Crystal & Symmetry & System & Theory & Remark & ε(+1/0) − E_VBM at ΔV/V = -1.5% (hydrostatic) [eV] & ε(+1/0) − E_VBM at ΔV/V = +1.5% (hydrostatic) [eV] & ε(+1/0) − E_VBM at -2% biaxial (001) strain [eV] & ε(+1/0) − E_VBM at +2% biaxial (001) strain [eV] & Defect level E(+1/0) − E_v in the most stable orientation, uniaxially stressed along [100] to -1% strain [eV] & Defect level E(+1/0) − E_v in the most stable orientation, uniaxially stressed along [100] to +1% strain [eV] \\
\hline
wurtzite aluminum nitride & #186 & defect pair of substitutional magnesium on the aluminum site and substitutional boron on the aluminum site, in its lowest form at each charge & DFT-HSE06 & not checked against measurements & 0.214 & 0.255 & 0.280 & 0.166 & 0.246 & 0.220 \\